First-principles data

According to ωB97M-V/SMD//B3LYP-D4, the aqueous cleavage of the Si-O bond of Si(CH3)(OH)2-OSiH3 (a cluster model of a low-k organosilicate) by water (1 further explicit water, in pure water, direct path with no adduct) (remark: this method missed its lab check) has a Gibbs energy change ΔG for forming the prereaction complex from the separated reactants at 25 °C of 12.8 kJ mol⁻¹, a G(TS) − G(separated reactants) at 25 °C for forming Si-O, breaking Si-O and transferring 2 H of 128.6 kJ mol⁻¹ and a ΔG(separated reactants → product complex) at 25 °C of 30.3 kJ mol⁻¹.

According to harmonic transition-state theory on RPBE//rev-vdW-DF2, cleavage of the bond between Al and CH₃CH(CH₂)CH₃ in CpAl(CH₃CH(CH₂)CH₃)2* yielding CpAl(CH₃CH(CH₂)CH₃)* + CH₃CH(CH₂)CH₃* on the Al/Ru-terminated RuAl(110) slab (remark: an adsorbate's ring lies on the surface, and has nearly left its metal; the barrier may be too low, as DFT didn't follow the whole path) has a log10 of the forward rate constant in s⁻¹ at 200 °C of 7.1, a log10 of the forward rate constant in s⁻¹ at 300 °C of 8.2, a log10 of the forward rate constant in s⁻¹ at 400 °C of 9.0 and a log10 of the site-normalized backward rate constant in s⁻¹ at unit coverages, 300 °C of 4.3.

At the HSE06 hybrid DFT level, an O vacancy plus N close to the interface between SiO₂ and a polar face of GaN (0.7 Å into the amorphous SiO2 from interface 1, the Ga face, (0001), of GaN against SiO2) (remark: one site in one model; this method missed its lab check) shows an isotropic hyperfine coupling constant A_iso of the 14N nucleus with the most spin density, charge state 0 of 29.1 MHz.

According to HSE06 hybrid DFT, the point defect Pt_C in cubic C (carbon) [Fd3̄m, No. 227] (charge -2, spin 1, about C3v symmetry, nucleus: C with 4 C at 1.51 to 1.55 Å, 4.01 Å from the atom with the most spin, mean of 3 alike) (remark: the ground state is unsure) has a smallest-magnitude principal component of the carbon-13 HFC tensor of 8.55 MHz, a principal ¹³C hyperfine coupling constant of intermediate magnitude of 8.62 MHz, a ¹³C hyperfine tensor eigenvalue with the largest absolute value of 11.1 MHz and a core-polarization contribution to the ¹³C isotropic hyperfine coupling constant of -0.59 MHz.

According to HSE06 (relaxed in HSE06), substitutional F at the O site in amorphous InGaZnO₄ (at an O site originally bonded to Ga at 1.84 Å, Zn at 1.96 Å, In at 2.19 Å) (remark: a learned potential made the glass; not checked against measurements; one site in one model) has a Fermi level, counted upwards from the conduction band minimum, at which the ion takes two electrons and parts into a neutral O vacancy and a distant ion (charge +1) of 0.77 eV.

According to DFT-LDA, a (001) superlattice of perovskite SrZrO3 and BaZrO3 (1 and 1 cation planes in turn, stress-free, space group P21/m, pseudocubic axes a ≤ b, single domain at 0 K and fixed strain) (remark: not checked against measurements) has a finite-field dielectric constant along the stacking direction between ±1 MV/cm of 39.6, an induced polarization P_ind (1 MV/cm, E ⊥ layers) of 3.42 μC/cm2 and a stored energy density ∫E dP from 0 to 1 MV/cm normal to the layers of 1.71 J/cm³.

At the r2SCAN meta-GGA level, an In atom (bonded to 5 O at 2.08 to 2.32 Å) in non-crystalline In–Ga–Zn oxide with [In]:[Ga]:[Zn] = 3:2:1 (defect-free, quenched sample 4) (remark: such values missed their lab check, which had only other elements; a learned potential made the glass) shows a C_Q(¹¹⁵In) of -285 MHz and an asymmetry parameter of the nuclear quadrupole interaction of 0.78.

At the rev-vdW-DF2 level, the band of the symmetric N-H stretch of hydrogen-bonded NH2 bonded to Hf and Si (one mode per cell) at the reacting site after the step N-HfCl3* + N2H4 → N-HfCl2(NHNH2)* + HCl (earlier: HfCl4 binds at N-H and loses Cl as HCl) on NH₂/NH-terminated β-Si₃N₄(0001) (6.0 NH₂ nm⁻², 6.0 NH nm⁻²) (1.5 nm² cell) (remark: such values missed their lab check in r2SCAN+rVV10; the product may have lower forms) shows a harmonic frequency ω of 3221 1/cm.

At the HSE06 on r²SCAN geometries level, a Zn atom (bonded to 4 O and 1 H; to 4 O without the defect; 2.10 Å from the defect) at an O vacancy with one H 2.6 Å away (charge -1; as H on metal; the missing O was bonded to 1 In, 1 Ga and 2 Zn; the metals nearest to the vacant site are Ga at 1.6 Å, In at 1.7 Å, Zn at 2.2 Å, Zn at 2.3 Å and Zn at 3.6 Å) in non-crystalline In–Ga–Zn oxide with [In]:[Ga]:[Zn] = 2:1:1 (remark: such values missed their lab check; a learned potential made the glass; metals trap two of the electrons, and in HSE06 such forms are almost never as stable as charge +1) shows a ⁶⁷Zn quadrupolar coupling constant C_Q of -21.9 MHz.

At the r²SCAN-D4//ωB97X-D3(BJ) level, the reactant complex of the gas-phase ligand exchange Ni(tmeda)Cl2 + Al(C2H5)3 → Ni(tmeda)(C2H5)Cl + Al(C2H5)2Cl (triplet; tmeda: tetramethylethylenediamine) (remark: not checked against measurements) shows a relative enthalpy at 298 K (vs. separated reactants) of -92.2 kJ mol⁻¹.

According to r2SCAN meta-GGA, the 12 Zn atoms in amorphous In-Zn-O with In:Zn = 5:1 (defect-free, quenched sample 6) (remark: not checked against measurements; a learned potential made the glass) has a standard deviation of the initial-state Zn 1s core-level shift across atoms of 0.23 eV, a minimum initial-state Zn 1s binding energy shift relative to the mean of -0.43 eV and a ΔBE_max(Zn 1s) (initial-state approximation, referenced to the site average) of 0.30 eV.

According to HSE06 on r²SCAN geometries, an O atom (bonded to 3 Ga at 1.82 to 1.99 Å) in amorphous Ga-Zn-O with Ga:Zn = 5:1 (defect-free, quenched sample 4) (remark: such values missed their lab check; a learned potential made the glass) has a ¹⁷O QCC (C_Q) of 5.15 MHz.

According to rev-vdW-DF2, an ordered monolayer of the carboxylic acid C5H10O2 (R-COOH → RCOO* + H*, R = butyl, H* on a surface anion) on bare wurtzite ZnO(10-10) (2.98 molecules per nm², 1 per cell) (remark: this kind of calculation missed its lab check; such changes were mostly too negative) has a change in work function after coating, taken as the vacuum-level step with band bending neglected of -0.83 eV.

According to transition-state theory on rev-vdW-DF2//r²SCAN+rVV10, the reaction Ga(CH3)3(g) → Ga(CH3)2* + CH3* (dissociative adsorption; Ga(CH3)2 goes to the Sb atom and CH3 to the In atom) at two bonded surface atoms (bare In and bare Sb) on clean InSb(110) surface (1.80 nm² cell) (remark: r2SCAN+rVV10 missed its lab check on barriers) has a log rate (base 10, s⁻¹ per free site) with the gas at 1 Torr as the initial state, at 300 °C of 0.8, a log rate (base 10, s⁻¹ per free site) with the gas at 1 Torr as the initial state, at 400 °C of 0.6, a log rate (base 10, s⁻¹ per free site) with the gas at 1 Torr as the initial state, at 500 °C of 0.5, a lg(k/s⁻¹), adsorbed state → TS, at 300 °C of 9.4, a lg(k/s⁻¹), adsorbed state → TS, at 400 °C of 9.8 and a lg(k/s⁻¹), adsorbed state → TS, at 500 °C of 10.1.

At the DD-PBE0 on HSE06 geometries level, the (Sr_La–V_O) defect complex in A-lanthanum(III) oxide (charge 0, spin 1/2, on the O site with 6 La at a mean 2.73 Å, about Cs symmetry) shows a net unpaired spin on all lanthanum atoms combined of 0.64 electrons, a net unpaired spin on all oxygen atoms combined of 0.25 electrons and a net unpaired spin on all strontium atoms combined of 0.11 electrons.

At the rev-vdW-DF2//r²SCAN+rVV10 level, the reaction SH* → S* + H* (decomposition of an adsorbed fragment; the group's H moves to a surface Si atom that is two bonds from its site) at the two atoms of one dimer (Si-SH and Si-H) on otherwise clean Si₀.₅Ge₀.₅(001)-(2×1) strained to the Si lattice constant (−2.0%) (2.36 nm² cell) (remark: r2SCAN+rVV10 missed its lab check on barriers; one random arrangement of the alloy; the reference surface relaxed to a lower form) shows an activation energy of 0.58 eV and a reverse barrier of 0.39 eV.

At the HSE06 ΔSCF on r²SCAN+rVV10 geometries level, a surface O atom (bonded to 2 Al, and to Hf of the adsorbate; level with the adsorbate-free surface's top heavy atom; O-Al 1.82 to 1.97 Å, O-adsorbate Hf 1.90 Å) beside the adsorbed product of the step O-H* + O-HfCl3* → (O)2HfCl2* + HCl (earlier: HfCl4 binds at O-H and loses Cl as HCl) on hydroxylated α-Al2O3(0001), with 15.3 bridging OH per nm² (coverage 0.73 per nm²) (remark: its lab check passed, but had no case like this; the product may have lower forms) shows an O 1s BE (vs. E_vac of the adsorbate-free surface, one-point calibration to experiment) of 534.52 eV and an O 1s BE shift from the substrate signal of 0.37 eV.

According to r2SCAN meta-GGA, an In atom (bonded to 5 O; to 6 O without the defect; 2.30 Å from the defect) at an O vacancy (charge +2; the missing O was bonded to 1 In and 2 Ga; nearest metals Ga at 2.2 Å, In at 2.3 Å, Ga at 2.7 Å, Ga at 2.9 Å and Ga at 3.3 Å) in amorphous In-Ga-O with In:Ga = 1:5 (remark: not checked against measurements; a learned potential made the glass; without the cell's charged background, about 0.2 eV higher per unit of positive charge; with the core hole its sign may differ) has an In 1s binding energy shift without final-state effects, relative to the In average in the defect-free film of 0.46 eV and an initial-state ΔBE(In 1s) vs. the same atom without the defect of 0.64 eV.

At the r2SCAN meta-GGA level, a Zn atom (bonded to 4 O; 3.65 Å from the defect) (the higher in shift of 2 such) at interstitial H (charge +1; as a hydroxyl; nearest metals Ga at 2.4 Å, Zn at 2.4 Å, Ga at 3.0 Å, Zn at 3.1 Å and Zn at 3.5 Å) in amorphous Ga-Zn-O with Ga:Zn = 1:1 (remark: not checked against measurements; a learned potential made the glass; without the cell's charged background, about 0.2 eV higher per unit of positive charge; with the core hole its sign may differ) shows a Zn 1s binding energy shift without final-state effects, relative to the Zn average in the defect-free film of 0.37 eV and an initial-state ΔBE(Zn 1s) vs. the same atom without the defect of -0.01 eV.

According to GGA-PBEsol, volume diffusion of As in fcc Rh (remark: the same calculation in r2SCAN missed its lab check) has an Arrhenius activation energy for diffusion, including any point-defect formation term of 3.12 eV.

According to r2SCAN meta-GGA, (101̄0) cleavage through a layer of substitutional F on N sites in hexagonal TaN (tantalum mononitride) [P6̄m2, No. 187] (WC-type structure, 2.95 F per nm² or 1 per 4 primitive cells of the plane, neutral cell, cut between atomic planes 1.70 Å apart, with N outermost on one side and Ta on the other) (remark: r2SCAN probably overstates the clean faces' magnetism) has an energy per unit area to pull the two half-crystals rigidly apart by 0.25 Å of 0.522 J m-2, an energy per unit area to pull the two half-crystals rigidly apart by 0.45 Å of 1.350 J m-2, an energy per unit area to pull the two half-crystals rigidly apart by 0.54 Å of 1.759 J m-2, an energy per unit area to pull the two half-crystals rigidly apart by 0.65 Å of 2.258 J m-2, an energy per unit area to pull the two half-crystals rigidly apart by 0.9 Å of 3.218 J m-2 and an energy per unit area to pull the two half-crystals rigidly apart by 1.4 Å of 4.028 J m-2.

At the HSE06 hybrid DFT level, the (N_O–V_Al) defect complex in rhombohedral lanthanum aluminum oxide (in its lowest form at each charge) (remark: rough, as the host's stress is far from linear; the pair may not be bound; the supercell may bias an open shell's anisotropy; not checked against measurements) shows a P_min (q = -3, E_F at VBM), lowest principal value of the elastic dipole tensor P_ij (P > 0 for expansion) of 10.3 eV, a second-largest principal value of the elastic dipole tensor P_ij at q = -3 with the Fermi level at the valence band edge (positive sign for expansion) of 15.4 eV and a most positive principal value of the elastic dipole tensor for charge state -3, Fermi level pinned at the VBM (positive for an expansive defect) of 18.0 eV.

According to r2SCAN meta-GGA, Ca-Ti co-doped wurtzite GaN with 8.33% Ca and 8.33% Ti on the cation sites ((0001) film at 0% biaxial strain, one quasi-random Ga40Ca4Ti4N48 cell) (remark: not checked against measurements) has a stiffened longitudinal acoustic velocity along c of 7.52 km s⁻¹.

At the PBEsol ΔSCF on r²SCAN+rVV10 geometries level, a surface Ga atom (bonded to 4 O, and to Cl of the adsorbate; 0.3 Å below the adsorbate-free surface's top heavy atom) beside reacted HfCl4 (split into Cl3Hf (on Ga and O) and Cl (on Ga)) on bare β-Ga2O3(010) (coverage 0.73 per nm²) (remark: its lab check passed, but had no case like this; the surface is metastable, as it has a lower form; its calibration, in a metal, may not carry over; other products may be lower) shows a Ga 2p3/2 BE (vs. E_vac of the adsorbate-free surface, one-point calibration to experiment) of 1123.04 eV.